[r²SCAN] ordered Mg0.5Cd0.5S0.5Te0.5 in Pmm2, orthorhombic, substitutional Bi on the Te site (Bi_Te), 1 in 8: unit-cell parameter a = 4.255 Å, cell parameter along the b axis = 4.398 Å, cell length c = 6.189 Å, average nearest-neighbor distance at the 4-coordinate dopant site = 2.816 Å, change in average atomic volume = 0.391 %
[r²SCAN+rVV10] TiSn2Pt2Se10 in P3m1, trigonal, substitutional Sb on the Pt site (Sb_Pt) (site 1 of 2), 1 in 6: unit-cell parameter a = 3.739 Å, cell length c = 29.55 Å, average nearest-neighbor distance at the 6-coordinate dopant site = 2.713 Å, change in average atomic volume = 1.820 %
[r²SCAN] ordered Sn0.125Ge0.4375Si0.4375 in Pm, monoclinic, substitutional Al on the Sn site (Al_Sn) (next to 3 Ge and 1 Si), 1 in 4: unit-cell parameter a = 6.933 Å, cell parameter along the b axis = 3.942 Å, cell length c = 13.22 Å, average nearest-neighbor distance at the 4-coordinate dopant site = 2.461 Å, change in average atomic volume = -1.306 %
[r²SCAN] Sr2Ca2Zn3 in R-3m, rhombohedral: unit-cell parameter a = 5.257 Å, cell length c = 26.89 Å, density = 3.495 g/cm³, mean NN distance = 3.158 Å, closest atom–atom distance = 3.092 Å
[r²SCAN+D3(BJ)] TaPt2Se6 in P-3m1, trigonal: unit-cell parameter a = 3.642 Å, cell length c = 17.28 Å
[HSE06] CdSnZnO3 in P21/m, monoclinic: unit-cell parameter a = 5.251 Å, cell parameter along the b axis = 4.225 Å, cell length c = 7.672 Å, density = 6.722 g/cm³, mean NN distance = 2.053 Å, interaxial angle β in the conventional cell = 90.20 °
[r²SCAN] Ti2ZnN in P63/mmc, hexagonal, substitutional Au on the Ti site (Au_Ti), 25% Au: unit-cell parameter a = 3.046 Å, cell length c = 13.96 Å, average nearest-neighbor distance at the 3-coordinate dopant site = 2.630 Å, change in average atomic volume = 7.852 %
[HSE06] Ba3WO6 in P21/c, N substituting for O (site 1 of 3), 8.33% N: unit-cell parameter a = 6.129 Å, cell parameter along the b axis = 6.268 Å, cell length c = 10.67 Å, mean dopant–nearest-neighbour distance = 1.976 Å, change in average atomic volume = 1.196 %
[r²SCAN] Mg2WRh3 in P4/mmm, Sn substituting for Mg, 1 in 8: unit-cell parameter a = 2.921 Å, cell length c = 10.42 Å, average nearest-neighbor distance at the 12-coordinate dopant site = 2.780 Å, change in average atomic volume = 0.849 %
[r²SCAN] ordered Ga0.125Al0.875P0.875As0.125 in Cm, monoclinic: unit-cell parameter a = 25.50 Å, cell parameter along the b axis = 3.889 Å, cell length c = 6.736 Å
[r²SCAN] Ti2ZnSb3 in P-4m2, tetragonal, substitutional In on the Zn site (In_Zn), 1 in 4: unit-cell parameter a = 3.857 Å, cell length c = 8.308 Å, average nearest-neighbor distance at the 8-coordinate dopant site = 2.878 Å, change in average atomic volume = 1.987 %
[r²SCAN] Sc7CBr12 in R3, rhombohedral: unit-cell parameter a = 13.76 Å, cell length c = 9.239 Å [measured: a = 13.628, c = 9.203 Å (single crystal, X-ray diffraction)]